- CH$_{3}$CH$_{2}$CH$_{3}$ on Cu(111): detailed balance with unit sticking on optB88-vdW//rev-vdW-DF2 (remark: the same calculation in rev-vdW-DF2 missed its lab check on binding energies) log10 of the desorption rate constant in s⁻¹ (200 °C) 11.2, log10 of the desorption rate constant in s⁻¹ (300 °C) 11.7, log10 of the desorption rate constant in s⁻¹ (400 °C) 12.1
- CH3CCH adsorbed on Al/Rh-terminated RhAl(110): detailed balance with unit sticking on r²SCAN+rVV10//rev-vdW-DF2 (remark: the same calculation in rev-vdW-DF2 missed its lab check on binding energies) log10 of the desorption rate constant in s⁻¹ (200 °C) -9.6, log10 of the desorption rate constant in s⁻¹ (300 °C) -4.9, log10 of the desorption rate constant in s⁻¹ (400 °C) -1.6
- Ru(CO)$_{4}$ on Al-terminated RuAl(100): detailed balance with unit sticking on rev-vdW-DF2 (remark: this method missed its lab check on binding energies) log10 of the desorption rate constant in s⁻¹ (200 °C) -14.6, log10 of the desorption rate constant in s⁻¹ (300 °C) -9.0, log10 of the desorption rate constant in s⁻¹ (400 °C) -5.1
- BH2OH adsorbed on Ru(0001): detailed balance with unit sticking on r²SCAN+rVV10//rev-vdW-DF2 (remark: the same calculation in rev-vdW-DF2 missed its lab check on binding energies) log10 of the desorption rate constant in s⁻¹ (200 °C) -9.4, log10 of the desorption rate constant in s⁻¹ (300 °C) -4.8, log10 of the desorption rate constant in s⁻¹ (400 °C) -1.5